Relaxed structures from a DFT study of the aqueous oxidation of the Si-Ge bond of SiF3-Ge(GeH3)3 (a cluster model of SiGe) by H2O2; 3 further explicit waters, multistep oxidation

They can include metastable forms and fragments. Learned potentials proposed many of the starting structures.

The reactants' complex (3 F, 4 Ge, 17 H, 5 O and 1 Si atoms, singlet), relaxed in B3LYP-D4 in a continuum of water:
30
pbc="F F F"
F 1.676 0.853 -0.704
Si 1.63 -0.722 -0.354
F 2.763 -1.293 -1.362
F 2.358 -0.884 1.071
Ge -0.393 -1.893 -0.739
Ge -1.28 -2.702 1.383
Ge 0.23 -3.763 -2.185
Ge -1.922 -0.427 -1.956
O -1.18 1.137 1.509
O 0.037 0.384 1.662
O -0.477 2.706 -0.62
O 1.67 2.191 2.737
O 1.083 4.264 1.061
H -2.292 -1.705 1.974
H -1.994 -4.046 1.131
H -0.135 -2.932 2.388
H 0.785 -3.25 -3.529
H -1.021 -4.623 -2.46
H 1.301 -4.646 -1.513
H -2.8 0.391 -0.995
H -1.131 0.53 -2.869
H -2.831 -1.31 -2.835
H -1.004 1.684 0.701
H 0.123 2.147 -1.14
H 1.848 4.604 0.573
H -1.151 3.018 -1.244
H 1.428 2.461 3.636
H 1.5 2.987 2.171
H 0.532 3.805 0.386
H 0.645 1.035 2.123

The products' complex (3 F, 4 Ge, 17 H, 5 O and 1 Si atoms, singlet), relaxed in B3LYP-D4 in a continuum of water:
30
pbc="F F F"
F 2.814 1.068 2.187
Si 1.857 0.936 0.86
F 1.157 2.432 1.251
F 2.632 -0.545 0.496
Ge -0.141 -1.507 0.387
Ge 1.211 -3.138 1.605
Ge -2.519 -1.644 0.948
Ge 0.187 -1.451 -2.036
O 0.37 0.186 1.012
O 2.338 1.58 -0.613
O -2.025 1.939 -1.21
O -1.582 1.712 1.233
O 0.361 2.679 -2.171
H 0.347 -4.366 1.963
H 2.412 -3.612 0.766
H 1.721 -2.495 2.91
H -2.763 -1.32 2.435
H -3.355 -0.681 0.082
H -2.988 -3.087 0.67
H -0.095 -2.854 -2.612
H 1.627 -1.041 -2.402
H -0.795 -0.45 -2.677
H -0.735 1.072 1.207
H -1.142 2.211 -1.594
H 0.468 3.642 -2.15
H -2.186 1.042 -1.548
H -1.821 1.844 0.206
H -1.267 2.569 1.571
H 1.09 2.325 -1.606
H 2.825 0.956 -1.171

The products' complex (3 F, 4 Ge, 17 H, 5 O and 1 Si atoms, singlet), relaxed in B3LYP-D4 in a continuum of water:
30
pbc="F F F"
F 3.577 0.247 -0.105
Si 2.421 0.02 0.967
F 2.481 1.259 1.961
F 2.925 -1.222 1.836
Ge -0.035 -1.414 -0.638
Ge -0.17 -0.338 -2.829
Ge 1.262 -3.492 -0.67
Ge -2.103 -1.591 0.65
O 1.65 2.755 -0.717
O 0.996 -0.213 0.358
O -2.576 2.146 -0.891
O -0.557 2.835 0.929
O -0.554 0.958 3.023
H -1.394 -0.871 -3.597
H 1.106 -0.637 -3.638
H -0.302 1.189 -2.658
H 0.707 -4.419 -1.767
H 2.735 -3.157 -0.98
H 1.183 -4.208 0.692
H -2.777 -0.22 0.843
H -1.791 -2.192 2.034
H -3.068 -2.526 -0.104
H 1.389 2.159 -1.435
H -2.106 1.972 -1.722
H -2.891 1.271 -0.611
H -1.325 1.052 3.605
H -0.564 2.166 1.648
H 0.868 2.76 -0.112
H 0.206 1.132 3.6
H -1.29 2.578 0.326

An intermediate (3 F, 4 Ge, 17 H, 5 O and 1 Si atoms, singlet), relaxed in B3LYP-D4 in a continuum of water:
30
pbc="F F F"
F -2.6 -0.023 2.544
Si -1.507 0.608 1.5
F -2.651 1.699 0.886
F -0.705 1.858 2.234
Ge -1.102 -0.224 -0.724
Ge 0.23 1.39 -1.981
Ge -0.164 -2.471 -0.862
Ge -3.269 -0.312 -1.854
O -0.244 -0.557 2.029
O 0.008 -0.573 3.474
O 1.921 2.486 1.382
O 3.226 -0.922 -0.825
O 2.203 -0.064 1.382
H -0.413 2.792 -1.886
H 1.68 1.506 -1.466
H 0.289 0.995 -3.474
H 0.284 -2.79 -2.306
H -1.246 -3.504 -0.472
H 1.045 -2.692 0.069
H -3.167 -1.073 -3.195
H -4.319 -1.039 -0.983
H -3.807 1.104 -2.156
H 1.235 -0.35 1.537
H 1.886 2.81 0.466
H 2.55 -0.419 0.489
H 0.996 2.517 1.693
H 2.86 -0.429 -1.578
H 2.974 -1.846 -0.988
H 2.173 0.961 1.343
H -0.365 -1.437 3.722

An intermediate (3 F, 4 Ge, 17 H, 5 O and 1 Si atoms, singlet), relaxed in B3LYP-D4 in a continuum of water:
30
pbc="F F F"
F 0.501 0.957 -1.93
Si -0.886 1.189 -0.928
F -2.189 1.617 0.073
F -1.653 1.851 -2.217
Ge -0.989 -1.093 -0.243
Ge -3.292 -1.795 0.146
Ge 0.145 -1.133 1.924
Ge 0.111 -2.729 -1.682
O 2.801 -0.423 -2.094
O 3.144 -0.441 -0.7
O 0.097 2.285 0.004
O 2.596 2.134 0.11
O -0.529 2.966 2.388
H -3.341 -3.276 0.581
H -4.147 -1.653 -1.134
H -3.958 -0.951 1.255
H -0.488 -0.113 2.899
H 0.055 -2.529 2.579
H 1.64 -0.776 1.776
H 1.552 -3.011 -1.202
H 0.172 -2.268 -3.153
H -0.662 -4.067 -1.635
H 1.958 0.091 -2.099
H 2.578 -1.147 -0.329
H 1.145 2.238 -0.012
H 3.045 2.694 -0.543
H -0.667 2.145 2.89
H 2.842 1.206 -0.124
H -0.215 2.58 0.937
H -1.367 3.451 2.464
